DFT results

crystal, case, functional, remark, favoured charge state with the Fermi energy at the 4H-SiC VBM [e], most stable charge state when E_F lies at the CBM of 4H-SiC [e]
As substituting for the C atom at a dangling-bond site (three Si back bonds) near the interface between SiO₂ and the polar faces of 4H-SiC, "depth 1.0 Å in the 4H-SiC, SiO₂ on C-face (000-1), interface 2", HISS, one site in one model; shallow levels aren't counted, 1, 0.00